(10-10) ferroelectric barium aluminate surface, top layer Ba4O4, then O and, on the other side, top layer O, then 2 Al by DFT-r2SCAN => mean surface energy 1.32 J/m², filled surface states above valence top 0.75 eV, mean tensile surface stress averaged over directions 0.2 N/m
Ca3ScAl8 (R3m), (01-12) surface, ending in half a plane of Ca over 2 Al and, on the other side, ending in half a plane of Ca over 6 Al by DFT-r2SCAN => mean surface energy 1.07 J/m², mean tensile surface stress averaged over directions 1.5 N/m
(1 1 1) full-Heusler Fe2NbAl surface, top layer Fe, then Al and, on the other side, top layer Nb, then Fe by DFT-r2SCAN => mean surface energy 3.52 J/m², mean tensile surface stress averaged over directions 2.8 N/m
Cu7Ag (Pmmm), (011) surface, ending in Cu over Cu, Cu, Cu and Ag and, on the other side, ending in Cu over Cu, Cu and Ag by DFT-r2SCAN => mean surface energy 1.65 J/m², mean tensile surface stress averaged over directions 1.5 N/m
(1 0 1) CrMnAl surface (I4mm), top layer Cr, then Al and, on the other side, top layer Mn, then Al by DFT-r2SCAN => mean surface energy 1.86 J/m², mean tensile surface stress averaged over directions 1.1 N/m
(10-11) shandite-type Ni3In2S2 surface, top layer NiIn, then S and, on the other side, top layer S, then Ni2In by DFT-r2SCAN => mean surface energy 1.13 J/m², mean tensile surface stress averaged over directions 0.9 N/m
(1 1 0) Ag2ScGaSe4 surface (I-4), top layer Se, then AgSc and, on the other side, top layer AgGaSe2, then Se by r²SCAN+rVV10 => mean surface energy 0.49 J/m², filled surface states above valence top 0.35 eV, mean tensile surface stress averaged over directions 0.4 N/m
(2 0 -1) In3AsS3 surface (Cm), top layer S, then In and, on the other side, top layer In, then As by r²SCAN+rVV10 => mean surface energy 0.61 J/m², mean tensile surface stress averaged over directions 0.5 N/m
(0 0 1) ordered In0.5Al0.5Bi surface (I-42d), top layer half a plane of InAl, then 2 Bi by r²SCAN+rVV10 => mean surface energy 0.67 J/m², mean tensile surface stress averaged over directions 0.9 N/m
CaY3In2 (Pmma), (001) surface, ending in YIn over YIn and 2 Y and, on the other side, ending in 2 Ca over YIn by DFT-r2SCAN => mean surface energy 1.05 J/m², mean tensile surface stress averaged over directions 0.8 N/m
(0001) CaCu5-type lanthanum pentanickel surface, top layer LaNi2, then 3 Ni and, on the other side, top layer 3 Ni, then LaNi2 by DFT-r2SCAN => mean surface energy 1.99 J/m², mean tensile surface stress averaged over directions 1.7 N/m
(1 0 0) Sr3Pt4Si2 surface (C2/m), top layer Sr, then PtSi and, on the other side, top layer Sr, then Sr and PtSi by DFT-r2SCAN => mean surface energy 0.77 J/m², mean tensile surface stress averaged over directions 0.3 N/m